1. melt-quenched amorphous Si$_{65}$H$_{35}$ (at.%, ρ = 2.253 g/cm³): r²SCAN+rVV10 (remark: a learned potential made the glass) elastic modulus (E) 93.4 GPa, average number of nearest neighbors per atom 4.01, average bond length d$_{avg}$ 2.310 Å, formation energy 0.240 eV atom⁻¹, p 7.3 GPa
2. amorphous Al50Hf50 oxynitride with 50% N: r²SCAN+rVV10 (remark: a learned potential made the glass) mass per unit volume 6.932 g/cm³, elastic modulus (E) 164 GPa, average cation coordination number 4.96, average bond length d$_{avg}$ 2.009 Å, formation energy -2.44 eV atom⁻¹
3. melt-quenched amorphous In$_{16}$Ge$_{38}$Te$_{34}$Se$_{12}$: r²SCAN with HSE06's shift (remark: a learned potential made the glass) refractive index at 1550 nm 4.527
4. a-Fe$_{68}$Cr$_{10}$P$_{22}$: r2SCAN (remark: a learned potential made the glass) mass per unit volume 6.891 g/cm³, average number of nearest neighbors per atom 12.1, average bond length d$_{avg}$ 2.569 Å, formation energy -0.0966 eV atom⁻¹
5. melt-quenched amorphous SiO$_{0.615}$N$_{0.923}$: r²SCAN+rVV10 (remark: a learned potential made the glass) mass per unit volume 2.769 g/cm³, elastic modulus (E) 178 GPa, average cation coordination number 4.00, average bond length d$_{avg}$ 1.706 Å, formation energy -1.70 eV atom⁻¹
6. melt-quenched amorphous (GeO$_2$)$_{0.63}$(PbO)$_{0.37}$: r²SCAN+rVV10 (remark: a learned potential made the glass) mass per unit volume 5.759 g/cm³, elastic modulus (E) 39.0 GPa, average cation coordination number 4.56, average bond length d$_{avg}$ 2.081 Å, formation energy -1.64 eV atom⁻¹
7. melt-quenched amorphous (Al$_2$O$_3$)$_{0.336}$(B$_2$O$_3$)$_{0.227}$(SiO$_2$)$_{0.438}$: r2SCAN (remark: a learned potential made the glass) ε$_s$ 5.36
8. melt-quenched amorphous As$_{25}$Sb$_{25}$Se$_{50}$ (at.%): r2SCAN (remark: a learned potential made the glass) ε$_s$ 20.6
9. melt-quenched amorphous La$_{0.6}$Hf$_{0.4}$O$_{1.035}$N$_{0.443}$: r2SCAN (remark: a learned potential made the glass) ε$_s$ 24.9
10. melt-quenched amorphous (SiO$_2$)$_{0.93}$(P$_2$O$_5$)$_{0.07}$: r²SCAN+rVV10 (remark: a learned potential made the glass) mass per unit volume 2.222 g/cm³, elastic modulus (E) 61.3 GPa, average cation coordination number 4.03, average bond length d$_{avg}$ 1.612 Å, formation energy -2.86 eV atom⁻¹
11. amorphous Ta86Bi14 oxide: r²SCAN with HSE06's shift (remark: a learned potential made the glass) calculated Tauc gap 4.49 eV, refractive index at 633 nm 2.142
12. melt-quenched amorphous Si$_{0.85}$Mg$_{0.15}$O$_{0.74}$N$_{0.74}$: r²SCAN+rVV10 (remark: a learned potential made the glass) mass per unit volume 2.772 g/cm³, elastic modulus (E) 157 GPa, average cation coordination number 4.15, average bond length d$_{avg}$ 1.774 Å, formation energy -1.94 eV atom⁻¹
13. melt-quenched amorphous (B$_2$O$_3$)$_{0.512}$(BaO)$_{0.425}$(Al$_2$O$_3$)$_{0.063}$: r²SCAN+rVV10 (remark: a learned potential made the glass) mass per unit volume 3.551 g/cm³, elastic modulus (E) 44.6 GPa, average cation coordination number 4.69, average bond length d$_{avg}$ 2.127 Å, formation energy -2.85 eV atom⁻¹
14. melt-quenched amorphous (Al$_2$O$_3$)$_{0.299}$(CaO)$_{0.325}$(SrO)$_{0.286}$(SiO$_2$)$_{0.091}$: r2SCAN (remark: a learned potential made the glass) ε$_s$ 10.0
15. amorphous Ga13Se87: r²SCAN+rVV10 (remark: a learned potential made the glass) mass per unit volume 4.384 g/cm³, elastic modulus (E) 16.3 GPa, average number of nearest neighbors per atom 2.36, average bond length d$_{avg}$ 2.388 Å, formation energy -0.123 eV atom⁻¹
16. melt-quenched amorphous Ga$_{14}$Si$_{19}$Sb$_{31}$Te$_{36}$: r²SCAN with HSE06's shift (remark: a learned potential made the glass) refractive index at 1550 nm 4.407